Calculated properties

- Cd-doped InSb (F-43m, 2.3×10²⁰ cm⁻³, 1.56% of In sites substituted), periodic array of neutral dopants, at the undoped r2SCAN+rVV10 lattice, site symmetry -43m: r2SCAN meta-GGA (remark: not checked against measurements) mean nearest-neighbour distance of cadmium 2.788 angstrom, shift of Cd away from its nominal lattice site 0.00 angstrom, avg. NN bond length of the replaced host atom (undoped) 2.824 angstrom